compound	symmetry	system	theory	remark	result
1T-PtSe2	-	Cl atom occupying a Se lattice site, -2% biaxial strain in the (0001) plane, 1/18 doping	DFT-LDA	-	density of states within about 0.4 eV of the Fermi energy 0.306 states/eV per atom
C2 Nb1 V1	R-3m	neutral O interstitial, 28-atom simulation cell	revTPSS	-	density of states within about 0.4 eV of the Fermi energy 0.418 states/eV per atom
C1 N1 Ti1 V1	R3m	neutral H interstitial, 28-atom simulation cell	DFT (PBE)	-	density of states within about 0.4 eV of the Fermi energy 0.434 states/eV per atom
Cu1 Ga8 Y2	Cmmm	Al atom occupying a Ga lattice site (site 2 of 3), 1-in-24 replacement	r2SCAN meta-GGA	-	density of states within about 0.4 eV of the Fermi energy 0.326 states/eV per atom
Al4 Cu1 Ru1	I422	-	r2SCAN meta-GGA	-	density of states within about 0.4 eV of the Fermi energy 0.452 states/eV per atom
GeSi3C3Sn	Cm	neutral Ge vacancy, 32-atom cell	DFT (PBEsol)	doubtful: the average over energy may be far from the value at the Fermi level itself, and can even change the other way	density of states within about 0.4 eV of the Fermi energy 0.118 states/eV per atom
B1 LaP	-	Ba atom occupying a La lattice site, 1-in-16 replacement	DFT (PBEsol)	doubtful	density of states within about 0.4 eV of the Fermi energy 0.242 states/eV per atom
C1 Ge1 Si2	P3m1	B atom occupying a C lattice site (site 1 of 2), 1-in-8 replacement	GFN1-xTB (tight binding)	-	density of states within about 0.4 eV of the Fermi energy 0.083 states/eV per atom
N1 Nb1 Ta1	P31m	-	r2SCAN meta-GGA	-	density of states within about 0.4 eV of the Fermi energy 0.373 states/eV per atom
Bi1 Br2 P2 V1	Pm	neutral Bi-on-vanadium antisite, 24-atom simulation cell	DFT-LDA	-	density of states within about 0.4 eV of the Fermi energy 0.382 states/eV per atom
Au1 P2 Tl1	R3m	-	optB88-vdW	-	density of states within about 0.4 eV of the Fermi energy 0.566 states/eV per atom
CeMg2Si2-type BaPd2As2	-	-	DFT (PBE)	doubtful	density of states within about 0.4 eV of the Fermi energy 0.435 states/eV per atom
Pt2CuAl	P4/mmm	-	DFT (PBE)	-	density of states within about 0.4 eV of the Fermi energy 0.206 states/eV per atom
ordered Si3.5Ge0.5C3	Cm	-	DFT (PBE)	-	density of states within about 0.4 eV of the Fermi energy 0.075 states/eV per atom
Hf4ZrNbN6	P3m1	Pb substituting for Hf (site 1 of 4), 25% Pb	SCAN	-	density of states within about 0.4 eV of the Fermi energy 0.273 states/eV per atom
C3 Hf4 N1	Pm-3m	Ti atom occupying a Hf lattice site (next to 4 C and 2 N), 1-in-16 replacement	DFT (PBE)	-	density of states within about 0.4 eV of the Fermi energy 0.195 states/eV per atom
B1 In1 P2	R3m	-	DFT-LDA	-	density of states within about 0.4 eV of the Fermi energy 0.096 states/eV per atom
As1 Nb1 P1 Ta1	Imm2	Si atom occupying a P lattice site, x_Si = 11.1%	DFT (PBEsol)	-	density of states within about 0.4 eV of the Fermi energy 0.262 states/eV per atom
2H-NbSe2	-	neutral O interstitial, 24-atom simulation cell	GFN1-xTB (tight binding)	doubtful: it relaxed to a cell whose proportions differ from the given one's by over 8%	density of states within about 0.4 eV of the Fermi energy 0.773 states/eV per atom
Ti2V4TaNbSi8	Amm2	-	AM05	-	density of states within about 0.4 eV of the Fermi energy 0.613 states/eV per atom
Pt1 S3 Ta1 Te1	-	2D sheet	revPBE	doubtful	density of states within about 0.4 eV of the Fermi energy 0.428 states/eV per atom
Ru4Ir	P-3m1	Mn substituting for Ru (site 3 of 4), 12.5% Mn	SCAN	-	density of states within about 0.4 eV of the Fermi energy 0.849 states/eV per atom
Si8 Ta1 W3	P4/mmm	Mo atom occupying a W lattice site (site 2 of 2), 1-in-6 replacement	r2SCAN meta-GGA	-	density of states within about 0.4 eV of the Fermi energy 0.212 states/eV per atom
Hf3TiC2N2	R3m	neutral Hf vacancy (site 1 of 3), 32-atom cell	DFT (PBEsol)	-	density of states within about 0.4 eV of the Fermi energy 0.189 states/eV per atom
Mo1 P2	Cmc21	-	DFT-LDA	-	density of states within about 0.4 eV of the Fermi energy 0.179 states/eV per atom
Cr1 Mn1 Sb2	Pnnm	Fe atom occupying a Mn lattice site, 1-in-8 replacement	optB88-vdW	-	density of states within about 0.4 eV of the Fermi energy 0.686 states/eV per atom; spin polarization near the Fermi level -2.81 %; total spin moment ms of the cell 48.81 μ_B; maximum atom-resolved spin moment 3.362 μ_B
SnSi3C2Ge2	P3m1	neutral Si-on-Ge antisite (3-fold site), 32-atom cell	GFN1-xTB (tight binding)	-	density of states within about 0.4 eV of the Fermi energy 0.106 states/eV per atom
β-NiGa	-	Pb atom occupying a Ga lattice site, 1-in-16 replacement	vdW-DF-cx	-	density of states within about 0.4 eV of the Fermi energy 0.490 states/eV per atom
C1 Ta1	I4/mmm	at a (001) biaxial strain of -1.6%	DFT (PBE)	-	density of states within about 0.4 eV of the Fermi energy 0.307 states/eV per atom
ordered PdSi0.25Ge0.75	I4mm	-	r2SCAN meta-GGA	-	density of states within about 0.4 eV of the Fermi energy 0.245 states/eV per atom
Li3TlTe3	Pm-3m	-	r2SCAN meta-GGA	-	density of states within about 0.4 eV of the Fermi energy 0.344 states/eV per atom
C1 Hf1 N5 Zr5	Cm	-	DFT (PBEsol)	-	density of states within about 0.4 eV of the Fermi energy 0.292 states/eV per atom; alloy formation enthalpy from the C2/m parent compounds Hf6CN5 and Zr6CN5 -3.520 meV atom⁻¹